When an osmium substitutional on aluminum in alpha-Al2O3 (μ_tot(q = +3) = 2 μB, μ_tot(q = +2) = 3 μB) is calculated with HISS, the mass-weighted lattice relaxation ΔQ between the +3 and +2 charge states is 1.16 amu^½ Å and the largest atomic displacement between the +3 and +2 charge states is 0.13 Å.

When a gold substitutional on silicon in alpha-quartz SiO2 (total magnetic moment 1 μB for q = -2 and 0 μB for q = -3, metastable configuration at q = -2) is calculated with r²SCAN (remark: an unsure charge correction), the mass-weighted lattice relaxation ΔQ between the -2 and -3 charge states is 6.30 amu^½ Å and the largest atomic displacement between the -2 and -3 charge states is 0.58 Å.

When a nitrogen substitutional on silicon in zinc-blende SiGe (space group F-43m, #216) (chemically ordered alloy, total spin moment of 0 μ_B in the +1 charge state and 1 μ_B in the 0 charge state) is calculated with HISS, the mass-weighted lattice relaxation ΔQ between the +1 and 0 charge states is 0.67 amu^½ Å and the largest atomic displacement between the +1 and 0 charge states is 0.02 Å.

We ran DD-r2SCAN on a tantalum interstitial defect in monoclinic HfO2 (μ_tot(q = 0) = 1 μB, μ_tot(q = -1) = 0 μB) and found that its mass-weighted lattice relaxation ΔQ between the 0 and -1 charge states is 2.05 amu^½ Å and its largest atomic displacement between the 0 and -1 charge states is 0.10 Å.